## Cs3Tl4Ca2Cl11 in Imm2
r2SCAN+rVV10 results
atomic volume: 33 Å^3/atom